Simulation summary

With DFT-r2SCAN, we obtain for substitutional Au (Au_{Ge}) in Ge (germanium) (total spin moment of 0 μB in the +1 charge state and 1 μB in the 0 charge state) (remark: the spin is unsure; the carrier changes its orbital on the way; depends on the cell's size; from an extrapolated curve; such barriers missed their lab check, and real ones can be far lower) an electron capture barrier Eb (classical, CCD, initial charge state q = +1) of 1.11 eV and a ΔEb for hole capture, q = 0 (classical, from potential energy curves along the configuration coordinate) of 0.01 eV.
Calculations on the reaction Ru* + 5 CO(g) → Ru(CO)5(g) at the added Ru atom (originally bonded to 3 Ru) on Ru(0001) carrying one adatom (1.57 nm² surface cell) with r2SCAN+rVV10 (remark: not checked against measurements) yield an overall reaction energy per atom removed of -5.36 eV.
With r2SCAN-D4//ωB97X-D3(BJ), we obtain for the gas-phase ion-pair formation e⁻ + TiMeF3 → TiF3⁻ + CH3⁺ + e⁻ (remark: not checked against measurements) a thermochemical threshold at 0 K of 11.82 eV.
Calculations on rutile TiO2 ((101) film strained 25% of the way to the lattice of WO2, space group P1) with DFT-PBEsol (remark: not checked against measurements; its symmetry isn't settled) yield a lowest optical phonon frequency ω(Γ) for the 24-atom cell with no LO-TO correction of 14 1/cm and a highest zone-centre optical phonon frequency in the 24-atom cell without LO-TO splitting of 781 1/cm.
With r2SCAN + Boltzmann transport with a constant mean free path, we obtain for SnAu₂Sc₂ [P4/mbm, tetragonal] (r2SCAN-relaxed structure) (remark: this method missed its lab check; the bands' parts of the mean Hall coefficient nearly cancel, so unequal scattering could change even its sign; so anisotropic that a polycrystal's value can lie far from the mean) an apparent carrier concentration from the magnitude of the mean Hall coefficient at 295 K of 3.44 ×10²² cm⁻³ and a Hall mobility at 295 K normalized to a 1 nm mean free path of 0.981 cm²/(V s).
With r2SCAN on r2SCAN+rVV10 geometries, we obtain for intact adsorbed BuOH on a-SiO₂ with OH coverage of 4.1 nm⁻² (θ = 0.69 nm⁻²) (remark: one small patch, and a learned potential made the glass; the surface is metastable, as it has a lower form) a ΔVL on adsorption with respect to the adsorbate-free substrate of -0.15 eV.
Calculations on PH adsorbed at the (011) face of PtSi with Si termination (axis convention b < a < c) with optB88-vdW//rev-vdW-DF2 (remark: the same calculation in rev-vdW-DF2 missed its lab check) yield a formation energy relative to PH₃(g) and H₂(g) of -0.57 eV.
Calculations on the addition reaction MoOCl₄ + N₂H₄ → Mo(NH₂NH)(OH)Cl₄ in the gas phase with transition-state theory with Eckart tunneling on ωB97M-V//ωB97X-D3(BJ) (remark: not checked against measurements; may be far slower at low pressure) yield a high-pressure-limit log₁₀(reaction efficiency per collision) at 100 °C of -11.5, a high-pressure-limit log₁₀(reaction efficiency per collision) at 200 °C of -10.5, a high-pressure-limit log₁₀(reaction efficiency per collision) at 300 °C of -9.8 and a high-pressure-limit log₁₀(reaction efficiency per collision) at 400 °C of -9.2.
Calculations on the reaction [C2H3O2]* + Ru(EtCp)(dmpd) → dmpd* + [C2H3O2]Ru(EtCp) (Ru(EtCp)(dmpd) = (2,4-dimethylpentadienyl)(ethylcyclopentadienyl)ruthenium) at a full inhibitor layer of acetic acid (bound by AcOH + NH2* → C2H3O2* + NH3; 4.3 per nm²), less one molecule per cell, on a-Si₃N₄ with 4.3 NH₂/nm² and 4.3 NH/nm² (A = 1.16 nm², P = 10 Pa) with transition-state theory on r2SCAN+rVV10 (remark: not checked against measurements; from a constrained structure, not a true saddle; its edge-sharing tetrahedra may be unusually reactive; one patch of a glass that a learned potential made; the slab has a lower form; with estimated vibrations) yield a log10 of the frequency factor for reaction of the adsorbed molecule in s⁻¹ at 250 °C of 14.3 and a log10 of the forward rate constant from the adsorbed state (s⁻¹) at 250 °C of -33.8.
With r2SCAN+rVV10, we obtain for one Ca atom on free-standing monolayer 1H-MoS2 with a vacancy of one Mo and three of its S neighbours (cut from the upper face) (remark: not checked against measurements; leaving the opening costs more) an activation energy for passing through the sheet from above, starting from the landing site of 1.24 eV and a permeation barrier through the sheet from the lower side, relative to the adsorption site where the atom lands of 1.31 eV.
With HSE06 on r2SCAN geometries, we obtain for SnO₂ (space group P42/mnm) with 1.56% of the O atoms replaced by Cl (8.6×10²⁰ cm⁻³) (non-SOC calculation, ordered array of charge-neutral dopants, local symmetry C2v, undoped lattice constants from r2SCAN) (remark: not checked against measurements; another form is close in energy, and other methods may prefer it) a carrier group velocity at the Fermi surface divided by that of the pristine host band, corrected for the array's zone folding of 1.01, an unfolded spectral weight at the Fermi wave vector kF of 98 %, a projection of the band onto Cl atoms at the Fermi surface of 0.9 % and a replaced-atom character of the undoped band at the Fermi surface of 0.7 %.
With transition-state theory on r2SCAN+rVV10 (no better than guessing on published processes), we obtain for the initial uptake of HfCl4 after the inhibitor CF3COOH (100 Pa; a full layer wherever it stays) on pristine Cu(111) compared to a-SiO₂ with a surface OH density of 4.1 per nm² (p_precursor = 10 Pa) (remark: this method missed its lab check on sticking probabilities; first steps on ideal surfaces, not a film's selectivity; one patch of a glass that a learned potential made; the slab has a lower form; this approach missed its lab check on selectivity; uptake on Cu(111) is rough) a log10 of the relative uptake rate on Cu(111) versus SiO₂ at 150 °C of -18.6 and a log10 of the relative uptake rate on Cu(111) versus SiO₂ at 250 °C of -15.7.
With ωB97M-V//r2SCAN+rVV10, we obtain for H₂ on an AlN(0001) slab with NH₂ on three out of four top Al atoms and NH₃ on the others (intact molecule, surface coverage 1.00 nm^-2) (remark: not checked against measurements; the slab has an unscreened polarization field) an Ead (negative values indicate attraction to the surface) of -0.06 eV.
With r2SCAN+rVV10, we obtain for bis(dimethylamino)dimethylsilane adsorbed on disordered RuO2 layer on Ru(0001), with 3.8 OH per nm² (a model of ruthenium's native oxide) (1.57 nm² cell) (remark: not checked against measurements; includes a change of the surface's moments; includes a rearrangement of the surface; one patch of a glass that a learned potential made) a molecular ΔE_ads (negative for binding) of -1.64 eV.
With rev-vdW-DF2//r2SCAN+rVV10, we obtain for bis(ethylbenzene)molybdenum adsorbed on a full inhibitor layer of butylphosphonic acid (bound by BuPO3H2 + OH* → PC4H10O3* + H2O; 5.4 per nm²), less one molecule per cell, on amorphous Al2O3 with 7.2 OH per nm² (1.11 nm² cell) (remark: not checked against measurements; crowded by its periodic images; one patch of a glass that a learned potential made; the reference layer relaxed to a lower form; the slab has a lower form) a molecular ΔE_ads (negative for binding) of -0.84 eV.
Calculations on the Σ9 (221)[1-10] symmetric tilt grain boundary in fcc Rh with DFT-PBEsol (remark: the same calculation in r2SCAN missed its lab check) yield a grain-boundary energy, γGB of 1.328 J m⁻².
With optB88-vdW//rev-vdW-DF2, we obtain for the reaction C2H5* + O* → C2H4* + OH* on Pt(111) (remark: the same calculation in rev-vdW-DF2 missed its lab check) an activation energy relative to the separately adsorbed reactants of 1.29 eV.
With binary-encounter-Bethe (BEB) theory on Hartree-Fock orbitals with an ωB97M-V threshold, we obtain for gaseous Ni(CO)2(PH3) (name: dicarbonyl(phosphine)nickel) (remark: not checked against measurements; its ionization threshold is unsure; Hartree-Fock's electronic state may differ from DFT's) a maximum total ionisation cross section by electron impact of 12.4 Å² and an electron energy E_max at peak ionization cross section of 97 eV.
Calculations on an O atom (neighbours Ga at 1.86 Å (which has 4 O), Ga at 2.14 Å (5 O), In at 2.25 Å (4 O), In at 2.52 Å (4 O); 2.91 Å from the defect) at an O vacancy (charge +1; the missing O was bonded to 2 In, 1 Ga and 1 Zn; nearest metals In at 2.0 Å, In at 2.0 Å, Ga at 2.2 Å, Zn at 2.5 Å and Zn at 3.6 Å) in amorphous In-Ga-Zn oxide (In:Ga:Zn = 1:3:2) with DFT-r2SCAN (remark: a learned potential made the glass; this form is never the stable one in HSE06) yield a s-orbital spin population in the atom's PAW sphere of 0.017 electrons and a p component of the local spin magnetization in the PAW sphere of 0.063 electrons.
Calculations on the reaction Si-N + H2 → Si-H + H-N of one molecule with one Si-N bond in silicon-rich amorphous SiN:H containing 13 at.% hydrogen (modeled as Si₅₂N₅₆H₁₆) (one scissile bond of 1.85 Å selected for a low-lying transition state, with 4 N around the target Si and 3 Si around the leaving N, whose other bonds are at 110° and 131° to it) with rev-vdW-DF2 on r2SCAN+rVV10 geometries (remark: the same calculation in r2SCAN+rVV10 missed its lab check on reaction energies; the glass is a bond-switching model) yield a ΔrE relative to the infinitely separated molecule and glass, negative if exoergic of -0.20 eV.
With r2SCAN+rVV10, we obtain for an unsupported 6-cation-layer HfO₂ (100) slab cleaved from the antipolar Pbca phase (HCl adsorbed on both surfaces at 1 per 26 Å² each, indexed to lattice parameters 10.0, 5.2 and 5.0 Å) (remark: not checked against measurements; sensitive to the arrangement of H; the k-mesh can miss a band edge) an E_vac − E_CBM(bulk) averaged over both faces of 3.73 eV.
Calculations on tetragonal (P42/nmc) HfO2 with Cd on 6.25% of the cation sites and compensating vacancies on 3.12% of the O sites (stress-free, one quasi-random Hf30Cd2O62 cell) with r2SCAN+rVV10 (remark: the tetragonal cell is distorted, and is tetragonal only on average) yield a cell volume normalized per cation site of 33.19 Å3.
Calculations on a single Cr atom on free-standing graphene with an N-doped divacancy (4 rim C atoms replaced by N) (at the site where it adsorbs) with r2SCAN+rVV10 (remark: the spin state depends on the k-mesh) yield a Cr magnetic moment (Hirshfeld) of 3.50 μ_B and a total magnetization of 4 μ_B.
With r2SCAN with half a core hole, we obtain for an O atom (neighbours Ga at 1.83 Å (which has 4 O), Zn at 1.89 Å (4 O), In at 2.05 Å (5 O)) in amorphous In-Ga-Zn oxide (In:Ga:Zn = 1:2:1) (defect-free, quenched sample 2, 1 eV broadening, energy scale calibrated to ZnO's measured peak) (remark: such values missed their lab check; a learned potential made the glass) an O K-edge absorption onset at a cross section of 0.25 Mb of 531.69 eV, an O K-edge XAS centroid (528–548 eV) of 539.20 eV, an O K-edge NEXAFS peak position (1st of 4) of 532.5 eV, an O K-edge absorption peak energy (2nd of 4 peaks) of 535.9 eV, an O K-edge photoabsorption peak location (no. 3 of 4) of 537.5 eV and a position of the 4th of 4 absorption peaks at the O K edge of 547.3 eV.